According to PET-MAD, by heating in classical dynamics, CdGe$_2$O$_5$ [No. 2] (temperature: 1600) has an onset temperature of the first change in average crystal symmetry in MD heating runs using a universal machine-learning potential of 350 K. According to PET-MAD, by heating in classical dynamics, the sodium platinum silicide NaPt$_3$Si$_2$ [No. 44] (temperature: 1200) has an onset temperature of the first change in average crystal symmetry in MD heating runs using a universal machine-learning potential of 338 K.